compound  space group  case  theory  substitution energy E_sub [eV]
Ga₇P₂As₅  I4̄m2  Bi at the As position (site 3 of 3), site fraction 1/10  r2SCAN meta-GGA  1.4
Y₄SiAsS₂  P2/m  Sn at the Si position, site fraction 1/4  r²SCAN+rVV10  0.6
Sn₃S₄Se₂  P3m1  Sb at the Se position (site 1 of 2), site fraction 1/14  r²SCAN+D3(BJ)  2.2
CaSr₄B₃N₆  Im3̄m  P at the N position, site fraction 1/12  DFT (PBEsol)  1.9
Pd₅Ca₆  C2/m  Au at the Pd position (site 1 of 3), site fraction 1/15  DFT (PBEsol)  -0.3
niobium trisulfide-I  P1̄  Ti at the Nb position (site 2 of 2), site fraction 1/8  r²SCAN+D3(BJ)  -0.6
PtZnLa₂O₆  C2/m  Li at the Zn position, site fraction 1/4  r²SCAN+D3(BJ)-ATM  -0.2
In₆As₅Sb  P1̄  Ge at the As position (site 2 of 3), site fraction 1/10  PET-MAD-S 1.6 (machine-learned potential)  0.8
ZnZrSc₄  P4/mmm  Ag at the Zn position, site fraction 1/4  r2SCAN meta-GGA  0.5
trirutile-type Bi₂MgO₆  -  Co at the Bi position, site fraction 1/8  DFT (PBEsol)  2.0
NbBa₅N₄F₂  Amm2  P at the N position (4-fold site), site fraction 1/16  DFT (PBEsol)  0.3
NiIrSi  F4̄3m  Ga at the Si position, site fraction 1/8  r2SCAN meta-GGA  1.6